triclinic YBr2Cl [P1] by PET-OMat-S+D3(BJ) (machine-learned potential) -> bulk elastic modulus 12 GPa
monoclinic NbW2CN2 [Cm] by PBEsol -> bulk elastic modulus 385 GPa
cubic Au4In7Sn [P-43m] by PBEsol -> bulk elastic modulus 71 GPa
orthorhombic NbSi [Pnma] by PBEsol -> bulk elastic modulus 199 GPa
CoGaSn [F-43m] by PBEsol -> bulk elastic modulus 121 GPa
hexagonal MgTi4SnC2 [P-6m2] by PBEsol -> bulk elastic modulus 120 GPa
monoclinic Co2NiGe3 [C2/m] by PBEsol -> bulk elastic modulus 147 GPa
tetragonal Sb2CrO2Se3 [I4/mmm] by SevenNet-0 (machine-learned potential) -> bulk elastic modulus 60 GPa